Computed values

When the 197Au nuclear gamma resonance (NGR) spectrum of tetragonal MgPd5Au2 in I4/mmm is calculated with r2SCAN meta-GGA, the nuclear quadrupole splitting of Au is 1.42 mm/s, the Vzz(Au) is 13.2 ×10²¹ V/m² and the EFG asymmetry parameter η at the Au site is 0.29.
When Ge on Ga's site in Ga2GeTe in I-42d is calculated with HSE06 hybrid DFT, the transition level ε(+1/0) measured from the VBM is 1.00 eV, the transition level ε(+1/0) measured down from the CBM is 0.13 eV, the transition level ε(0/-1) measured from the VBM is 1.08 eV and the transition level ε(0/-1) measured down from the CBM is 0.05 eV.
When trigonal HfZr2Se6 in P-3m1 is calculated with r2SCAN+rVV10 and r2SCAN, the polaron mass for holes is 0.87 m₀.
When antisite F on the N sublattice in cubic Sr2NF in Fd-3m (under the most favorable growth conditions for the defect) is calculated with r2SCAN with HSE06 band edges (remark: further charges may be stable), the energy of formation for net charge +2 with the electron chemical potential at the VBM is -2.54 eV, the energy of formation for net charge +1 with the electron chemical potential at the VBM is -0.47 eV and the energy of formation for net charge 0 with the electron chemical potential at the VBM is 1.15 eV.